When magnesium tetrafluoroborate [P4/nnc] is calculated with GW (G0W0@r2SCAN), the computed E_g is 13.71 eV.
When NaCuS [P63/mmc] is calculated with r2SCAN, the bulk modulus B_0 is 52 GPa.
We ran HSE06+SOC on In0.3125Ga0.6875Sb/In0.25Al0.375Ga0.375As0.1875Sb0.8125 on In0.125Al0.875Sb(001) and found that its conduction band discontinuity ΔE_c (positive if higher in the second layer) is 0.194 eV, its valence band discontinuity ΔE_v (positive if higher in the first layer) is 0.243 eV, its computed band gap E_g of the first layer is 0.299 eV and its computed band gap E_g of the second layer is 0.736 eV.
We ran r2SCAN+rVV10 with HSE06 band edges on single-layer BiOCl on a NbN(100) electrode (remark: this method failed a lab check: a barrier's change between two contacts, against spectra) and found that its p-type Schottky barrier height is 4.15 eV.